thermal ALD of CuAl2 on Al/Cu-terminated θ-CuAl2(101) from Cu(acac)2, then Al(CH3CH(CH2)CH3)3, doses: 10 Pa for 2 s then 100 Pa for 10 s, with 5 s purges, acac: acetylacetonate by a mean-field microkinetic model on optB88-vdW//rev-vdW-DF2 (worse than guessing on published processes) (remark: this model missed its lab check; growth from the precursor alone may be false; the precursor already loosens a ligand as it lands; the model has no sink for the precursor's carbon, so any that stays limits growth; saturation is unsure, as dense layers rebuild the surface; no growth of CuAl2, with solid Al2O3 favoured; that may be false, as this functional puts deposition too far uphill; the co-reactant alone keeps depositing its own metal) → net Al growth per cycle at 100 °C 0.00 atoms/nm², net Cu growth per cycle at 100 °C 0.00 atoms/nm²
thermal ALD of NiAl on Al/Ni-terminated NiAl(110) from Ni(iPr-amd)2, then AlH(CH3)2, doses: 10 Pa for 2 s then 100 Pa for 10 s, with 5 s purges, iPr-amd: N,N'-diisopropylacetamidinate by a mean-field microkinetic model on RPBE//rev-vdW-DF2 (worse than guessing on published processes) (remark: this model missed its lab check; the precursor already loosens a ligand as it lands; the model has no sink for the precursor's carbon, so any that stays limits growth; saturation is unsure, as dense layers rebuild the surface; the cycles deposit an excess of the co-reactant's metal, with solid C favoured; the co-reactant alone keeps depositing its own metal) → net Al growth per cycle at 400 °C 5.1 atoms/nm², net Ni growth per cycle at 400 °C 0.00 atoms/nm²
thermal ALD of IrAl on Al/Ir-terminated IrAl(110) from Ir(acac)3, then Al(CH3CH(CH2)CH3)3, doses: 10 Pa for 2 s then 100 Pa for 10 s, with 5 s purges, acac: acetylacetonate by a mean-field microkinetic model on rev-vdW-DF2 (worse than guessing on published processes) (remark: this model missed its lab check; the model has no sink for the precursor's carbon, so any that stays limits growth; no growth of IrAl, with solid Al2O3 favoured; that may be false, as this functional puts deposition too far uphill) → net Al growth per cycle at 200 °C 0.00 atoms/nm², net Ir growth per cycle at 200 °C 0.00 atoms/nm²
ZrAl$_{3}$ thermal ALD with an ABC sequence of ZrF$_{4}$, AlI$_{3}$ and H$_{2}$ on Al-terminated D0₂₃-ZrAl$_{3}$(110), doses: 10 Pa for 2 s then 100 Pa for 10 s then 100 Pa for 10 s, with 5 s purges by a mean-field microkinetic model on RPBE//rev-vdW-DF2 (worse than guessing on published processes) (remark: this model missed its lab check; saturation is unsure, as dense layers rebuild the surface; etching; that may be false, as this functional puts deposition too far uphill; the amount may depend on the film's assumed reach) → net Al growth per cycle at 300 °C -11 atoms/nm², net Zr growth per cycle at 300 °C -3.8 atoms/nm², net Al growth per cycle at 400 °C -11 atoms/nm², net Zr growth per cycle at 400 °C -3.8 atoms/nm²
thermal ALD of RuAl on Al-terminated RuAl(100) from Ru(C6H6)(chd), then Al(CH3)3, doses: 10 Pa for 2 s then 100 Pa for 10 s, with 5 s purges, chd: 1,3-cyclohexadiene by a mean-field microkinetic model on rev-vdW-DF2 (worse than guessing on published processes) (remark: this model missed its lab check; growth from the precursor alone may be false; the model has no sink for the precursor's carbon, so any that stays limits growth; no growth of RuAl, with solid C favoured; that may be false, as this functional puts deposition too far uphill) → net Al growth per cycle at 200 °C 0.013 atoms/nm², net Ru growth per cycle at 200 °C 0.00 atoms/nm²
thermal ALD of Ni2Al3 on Al-terminated Ni2Al3(10-11) from Ni(Me-amd)2, then Al(C2H5)3, doses: 10 Pa for 2 s then 100 Pa for 10 s, with 5 s purges, Me-amd: N,N'-dimethylacetamidinate by a mean-field microkinetic model on rev-vdW-DF2 (worse than guessing on published processes) (remark: this model missed its lab check; growth from the precursor alone may be false; the precursor already loosens a ligand as it lands; the model has no sink for the precursor's carbon, so any that stays limits growth; saturation is unsure, as dense layers rebuild the surface; by-products leave only because the model's crowding weakens their binding; unlimited, CVD-like growth from an endless supply of gas, off the film's composition, with solid C favoured; not yet steady) → net Al growth per cycle at 100 °C 0.00 atoms/nm², net Ni growth per cycle at 100 °C 0.91 atoms/nm²
thermal ALD of CuAl on Al/Cu-terminated η2-CuAl(001) (axes b < c < a) from [CuI]3, then AlH(CH3)2, doses: 10 Pa for 2 s then 100 Pa for 10 s, with 5 s purges by a mean-field microkinetic model on optB88-vdW//rev-vdW-DF2 (worse than guessing on published processes) (remark: this model missed its lab check; growth may be false or begin too cold, as the functionals may put it too far downhill; growth from the precursor alone may be false; unlimited, CVD-like growth from an endless supply of gas, off the film's composition, with solid C favoured; the co-reactant alone keeps depositing its own metal) → net Al growth per cycle at 300 °C 220000 atoms/nm², net Cu growth per cycle at 300 °C 5000 atoms/nm², net Al growth per cycle at 400 °C 2.2e+06 atoms/nm², net Cu growth per cycle at 400 °C 57000 atoms/nm²
thermal atomic layer deposition of CoAl on the Al/Co-terminated CoAl(110) surface with sequential CoCl$_{2}$ and Al(CH$_{3}$CH(CH$_{2}$)CH$_{3}$)3 pulses, doses: 10 Pa for 2 s then 100 Pa for 10 s, with 5 s purges by a mean-field microkinetic model on rev-vdW-DF2 (worse than guessing on published processes) (remark: this model missed its lab check; growth may be false or begin too cold, as the functionals may put it too far downhill; growth from the precursor alone may be false; self-limited growth, off the film's composition, with solid C favoured; growth may be false, as a reactant would probably just condense) → net Al growth per cycle at 100 °C 0.070 atoms/nm², net Co growth per cycle at 100 °C 8.7 atoms/nm², net Al growth per cycle at 200 °C 0.042 atoms/nm², net Co growth per cycle at 200 °C 4.0 atoms/nm²